Simulation summary

With r²SCAN-D4//ωB97X-D3(BJ), we obtain for the gas-phase dissociative ionization e⁻ + AlCl2(NC4H8) → AlCl2⁺ + NC4H8 + 2 e⁻ (ligand: pyrrolidino) (remark: not checked against measurements) a minimum energy thermochemically required for the reaction at 0 K of 11.59 eV.

With r²SCAN+rVV10, we obtain for a surface O atom (bonded to H and Si, and to Hf of the adsorbate; 3.4 Å below the adsorbate-free surface's top heavy atom) beside intact adsorbed HfCl4 on (101)-oriented α-cristobalite SiO2 with surface concentrations of 2.4 × 10¹⁴ OSi(CH3)3/cm² and 2.4 × 10¹⁴ OH/cm² (at a coverage of 0.61/nm²) (remark: one of several forms of this termination) a bonded O–H distance of 0.97 Å, a bonded O–Si distance of 1.69 Å and a d(O–Hf_ads) of 2.27 Å.

With PBEsol on rescaled r²SCAN geometries, we obtain for an O interstitial (O(i)) in cubic Ir [Fm-3m] (P_O2 = 1 bar, solid solution only, compounds not considered) (remark: the same calculation in r2SCAN missed its lab check on heats of solution) a base-10 logarithm of the solid solubility of oxygen at 100 °C in atoms per matrix atom of -37.6, a base-10 logarithm of the solid solubility of oxygen at 400 °C in atoms per matrix atom of -23.0 and a base-10 logarithm of the solid solubility of oxygen at 800 °C in atoms per matrix atom of -16.2.

With r²SCAN ΔSCF, we obtain for an In atom (neighbours O at 2.06, 2.09, 2.17, 2.21, 2.22 and 2.31 Å; nearest metal Ga at 3.26 Å) in non-crystalline In–Ga–Zn oxide with [In]:[Ga]:[Zn] = 2:3:1 (non-defective cell, melt-quench realization 2) (remark: not checked against measurements; a learned potential made the glass) an In 3d XPS binding energy shift vs. the mean over In atoms in the defect-free film of -0.64 eV.

Calculations on randomly placed Si atoms on Co sites in Co [P63/mmc] (6.2 per 100 lattice sites, begun with parallel moments) with GGA-PBEsol yield an RMS atomic displacement from lattice sites of 0.03 Å and a largest principal strain against the perfect crystal at equal volume (in any cell, uncertain by up to 2 points) of 0.4 %.

Calculations on a Si dangling bond (backed by one Ge, one O and one Si) with added O near the interface of HfO2/SiO2 on Si0.75Ge0.25(001) strained to Si (interface 1 (upper (001) face of Si0.75Ge0.25 under SiO2), 0.6 Å into Si0.75Ge0.25) with HISS (remark: one site in one model; one charge is only metastable; a lower structure may be missing; the passivant also bonds to other atoms; the defect moves or rebonds away from this site; the same calculation in HSE06 missed its lab check) yield a thermodynamic charge transition level ε(+1/0) referenced to the Si0.75Ge0.25 valence band maximum of 1.33 eV.

With RPBE on r²SCAN geometries, we obtain for Be substituting for Zr at the I2 intrinsic stacking fault on (0001) in hexagonal Zr [P63/mmc] (remark: not checked against measurements) a segregation energy at the site closest to the fault plane (negative = bound) of -0.097 eV and a ΔE_seg (most favorable site near the fault, negative = segregation favored) of -0.101 eV.

Calculations on an N dangling bond (backed by two Si) with S in place of the N near the interface of SiO2 on Si3N4 (6.0 Å deep in a-Si3N4, measured from interface 2) with HISS (remark: one site in one model; the glass itself may hold the carrier; the same calculation in HSE06 missed its lab check) yield a +2/+1 CTL referenced to the VBM of amorphous Si3N4 of 0.53 eV and a +1/0 CTL referenced to the VBM of amorphous Si3N4 of 0.55 eV.

Calculations on a Nb-for-Hf substitution (Nb(Hf)) in monoclinic HfO2 with DD-RSH-CAM (remark: this method missed its lab check on levels) yield an E_ZPL (hole capture, initial charge 0) of 4.33 eV, a d_FC (hole capture, initial charge state 0) of 1.00 eV, a ⟨ħω⟩ (h⁺ capture, initial q = 0) of 81 meV, a Huang–Rhys factor S (lower bound, hole capture, q = 0) of 12.4, a classical barrier for nonradiative hole capture in charge state 0 of 2.75 eV and an emission peak energy for radiative hole capture in charge state 0 of 3.33 eV.

With r²SCAN+rVV10//rev-vdW-DF2, we obtain for C adlayer on CsCl-type RuSi (110) with a mixed Ru–Si termination (slab cell with a surface area of 0.97 nm²) (remark: not checked against measurements; the surface itself rearranges; at best metastable in rev-vdW-DF2) an E_f per adsorbate at 14.4 nm⁻² (average, referenced to CH4(g) and H2(g)) of 2.96 eV.

Calculations on the reaction SiFCH3* → CH3* + SiF* on Si-terminated Mo3Si(110) with harmonic transition-state theory on optB88-vdW//rev-vdW-DF2 (remark: the same calculation in rev-vdW-DF2 missed its lab check on barriers) yield a log10(k_f/s⁻¹) at 200 °C of 0.8, a log10(k_f/s⁻¹) at 300 °C of 2.9, a log10(k_f/s⁻¹) at 400 °C of 4.3 and a log10 k_b (s⁻¹ per site, unit coverages) at 300 °C of 4.1.

With DFT-LDA, we obtain for the polar Pca2₁ phase of Hf0.5Zr0.5O2 with 6.25 cat.% Al and compensating vacancies on 1.56% of O sites (film orientation (001), biaxial strain 0%, one Hf15Zr15Al2O63 SQS, switching path: uniform, via tetragonal) (remark: not checked against measurements; the tetragonal structure is distorted) a ferroelectric switching energy barrier of 50.1 meV per formula unit, a ΔE(reversed − initial), same dopant site occupancy of 38.4 meV per formula unit and a spontaneous polarization P_s (half the switched charge along c) of 47.3 μC/cm².

With HSE06 on r²SCAN geometries, we obtain for Se-doped InAs (F-43m, 6.6×10²⁰ cm⁻³, 3.7% of As sites substituted) (ordered neutral dopants, r2SCAN+rVV10 lattice parameters of the pristine host, spin-orbit coupling neglected) (remark: this method missed its lab check; the sampled k-points may miss some valleys) an upward shift of the absorption onset energy (pristine host, same electron density, uniform neutralising background) of 1.487 eV, an electron optical effective mass (undoped host, same electron concentration, jellium background) of 0.231 mₑ and an unscreened plasma energy ħω_p of the undoped host at the same electron density in jellium of 1.98 eV.

With DD-RSH-CAM, we obtain for a Sb-for-Ta substitution (Sb(Ta)) in LiNbO3-type TaLiO3 a (+/0) donor level above the valence band of 1.63 eV, a (+/0) donor level below the conduction band of 4.99 eV, a (0/2−) transition level above the valence band of 5.42 eV and a (0/2−) transition level below the conduction band of 1.20 eV.

With PBEsol + Boltzmann transport with a constant relaxation time, we obtain for orthorhombic NiTaAs [Pnma] (geometry optimized at the r²SCAN level, axis convention b < a < c) (remark: the same calculation in r2SCAN missed its lab check on Hall coefficients for a constant mean free path; a component's sign depends on the scattering that is assumed) an ordinary Hall coefficient R_0 at 295 K in a weak field parallel to a (negative for electron-like carriers) of 15.9 ×10⁻¹⁰ m³/C, an ordinary R_H (B ∥ b, B → 0, 295 K) of 46.2 ×10⁻¹⁰ m³/C, a weak-field ordinary Hall constant at 295 K for a c-axis field (positive if hole-like) of -0.906 ×10⁻¹⁰ m³/C and an orientationally averaged weak-field ordinary Hall coefficient at 295 K of 20.4 ×10⁻¹⁰ m³/C.

Calculations on gaseous NbFCl4 (name: tetrachlorofluoroniobium) with ωB97M-V//ωB97X-D3(BJ) (remark: not checked against measurements) yield a vertical ionisation energy (VIE) of 11.48 eV, an AIE of 10.41 eV, an electron affinity (vertical) of 2.63 eV, an AEA of 3.39 eV and a VDE of the anion of 3.69 eV.

Calculations on Ge-doped o-ZrO2 (Pca2₁) at 12.5% cation substitution with clustered dopants (Zr28Ge4O64 cell, zero applied stress, homogeneous P reversal with polar → spacer and spacer → polar layer transformation) with r²SCAN+rVV10 (remark: not checked against measurements) yield a ferroelectric switching energy barrier of 14.1 meV per formula unit, a ΔE(reversed − initial), same dopant site occupancy of 3.7 meV per formula unit and a spontaneous polarization P_s (half the switched charge along c) of 35.5 μC/cm².

With PBEsol ΔSCF on r²SCAN+rVV10 geometries, we obtain for ZnO(10-10) (wurtzite, clean surface) (remark: its calibration, in a metal, may not carry over) an E_B(Zn 2p3/2) (interior site ~5 Å deep, E_vac = 0, calibrated to one experimental line) of 1026.03 eV.

With rev-vdW-DF2, we obtain for the reaction Al(C2H5)(Cp)* → Al(Cp)* + C2H5* on Al/Rh-terminated RhAl(110) (remark: this method puts whole depositions too far uphill) a reaction energy for separately adsorbed reactants and products of 0.26 eV.

Calculations on the Re–vacancy pair (V(Rh)–Re(Rh)) in face-centered cubic Rh (at the energy minimum of the migration path) with GGA-PBEsol (remark: a rival form or path lies close; this method missed its lab check) yield a trace of the relaxation volume tensor of -3.9 Å3.

Calculations on a C atom (in C5H9O2; bonded to 3 H and C; one of 2 alike) of reacted acetylacetone (enol) (turned into C5H9O2 (with H from the slab, on Si)) on H-covered Si(100)-p(2×1) with all dimers doubly occupied (one H per dimer Si) (at a coverage of 0.85/nm²) with HSE06 ΔSCF on r²SCAN+rVV10 geometries (remark: other products may be lower) yield a C 1s BE (vs. E_vac of the adsorbate-free surface, one-point calibration to experiment) of 289.22 eV.

Calculations on a free-standing (11-20) film of 8 cation layers cut from hexagonal (P-3m1) La2O3 (indices defined for lattice constants 3.9, 3.9, 6.1 Å, nothing adsorbed) with r²SCAN+rVV10 (remark: this method missed its lab check) yield a cation interlayer relaxation Δd_1,2 vs. bulk (counted from the surface inward, top and bottom averaged) of -5.3 %, a cation interlayer relaxation Δd_2,3 vs. bulk (counted from the surface inward, top and bottom averaged) of 2.6 %, a cation interlayer relaxation Δd_3,4 vs. bulk (counted from the surface inward, top and bottom averaged) of -0.6 % and a cation interlayer relaxation Δd_4,5 vs. bulk (counted from the surface inward, top and bottom averaged) of 0.6 %.

With ωB97M-V//ωB97X-D3(BJ), we obtain for the gas-phase dissociative electron attachment e⁻ + PO2Br → POBr⁻ + O (remark: not checked against measurements) a minimum energy thermochemically required for the reaction at 0 K of 3.35 eV.

With RPBE, we obtain for hcp Ru [P63/mmc] (remark: not checked against measurements) a ballistic conductance per unit area across the (0001) plane of 1.64 ×10¹⁵ S/m², a ballistic conductance per unit area across the (10-10) plane of 1.38 ×10¹⁵ S/m², a ballistic conductance per unit area across the (11-20) plane of 1.44 ×10¹⁵ S/m², a ballistic conductance per unit area across the (10-11) plane of 1.59 ×10¹⁵ S/m² and a direction-averaged specific Sharvin conductance of 1.59 ×10¹⁵ S/m².

Calculations on a single gas-phase pair of neutral Pd and Os atoms (head-on impact, CM-frame energies, lowest electronic state obtained) with scalar-relativistic Hartree-Fock (remark: not checked against measurements) yield an internuclear separation at closest approach for E = 300 eV of 0.963 Å, an internuclear separation at closest approach for E = 1000 eV of 0.733 Å and an internuclear separation at closest approach for E = 3000 eV of 0.539 Å.

Calculations on lead-doped TiO2 anatase (1 Pb in place of titanium and 1 vacant oxygen site in 12 formula units) (energetically preferred among sampled configurations, mechanically free, P1 structure, axes a ≤ b of the anatase parent cell) with r²SCAN+rVV10 (remark: not checked against measurements; the anatase cell is partly reconstructed) yield a lattice constant a of 3.486 Å, a b lattice parameter of 3.724 Å, a lattice parameter c of 10.826 Å, a V/Z of 35.11 Å3 and a maximum deviation of the cell angles from 90° of 2.5 °.

Calculations on the aqueous reaction H2O2 + Te(GeH3)(GeH2OH) → H2O + Te(GeH3)(OGeH2OH) (undissociated molecules at 1 mol/L in pure water, no explicit solvent) with r²SCAN-D4/SMD//B3LYP-D4 (remark: checked against only a few measurements) yield a change in Gibbs energy on reaction at 25 °C of -228.6 kJ mol⁻¹.

Calculations on barium-doped ZrO2, monoclinic P21/c polymorph, 6.25% cation-site substitution, 3.12% of O sites vacant as compensation (-2% biaxial strain relative to the polar phase's (001) plane, lowest-energy orientation for this phase, one Zr30Ba2O62 SQS cell) with r²SCAN (remark: not checked against measurements) yield a mean static dielectric constant at fixed strain of 19.8, a strain-clamped static relative permittivity normal to the film, longest cell axis out of plane and unique twofold axis in plane of 17.6, a tr(ε_∞)/3 of 4.85, a smallest principal component of the clamped static dielectric tensor of 16.9, an intermediate principal static dielectric constant at constant strain of 21.1 and a largest eigenvalue of the static dielectric tensor at fixed strain of 21.4.

With ωB97M-V/SMD//B3LYP-D4 with 12 explicit outer waters, we obtain for the aqueous half-reaction [VOF4(OH)]²⁻ + H⁺ + e⁻ ⇌ [VOF4(H2O)]²⁻ (remark: the method's mean absolute error on like measurements is 0.19 V) a standard redox potential (vs. SHE) of 1.63 V.

With r²SCAN, we obtain for a Zn atom (neighbours O at 1.87, 1.90, 1.96 and 2.28 Å; nearest metal Zn at 3.01 Å; 2.19 Å from the defect) at an O vacancy (charge +2; the missing O was bonded to 1 In, 1 Ga and 1 Zn; nearest metals Zn at 2.2 Å, In at 2.2 Å, Ga at 2.3 Å, Zn at 3.3 Å and In at 3.4 Å) in amorphous In-Ga-Zn oxide (In:Ga:Zn = 4:2:3) (remark: not checked against measurements; a learned potential made the glass; without the cell's charged background, about 0.2 eV higher per unit of positive charge; with the core hole its sign may differ) an initial-state contribution to the Zn 1s binding energy shift from the average over Zn atoms in the defect-free film of 0.33 eV and an initial-state Zn 1s core-level shift (CLS) from the same atom's binding energy in the pristine structure of 0.72 eV.

Calculations on an isolated 1.79 nm thick (110) slab of cubic W [Im-3m] (number of atomic layers: 8, T: 300 K, transport axis: [001]) with PBEsol on rescaled r²SCAN geometries (remark: not checked against measurements) yield a Sharvin conductance per unit width of 26.0 G₀/nm, a ballistic electrical conductance divided by cross-section area of 1.13 ×10¹⁵ S/m², a ballistic conductance per unit area relative to bulk of 1.14 and a ratio of electrical conductivity to that of the bulk for a common constant relaxation time of 0.986.

Calculations on a Zn atom (bonded to 5 O at 2.02 to 2.22 Å) (the higher in coupling of 2 such) in non-crystalline In–Ga–Zn oxide with [In]:[Ga]:[Zn] = 4:1:1 (non-defective cell, melt-quench realization 4) with r²SCAN with semicore states (remark: such values missed their lab check; a learned potential made the glass) yield a C_Q (e²qQ/h) of ⁶⁷Zn of 17.7 MHz.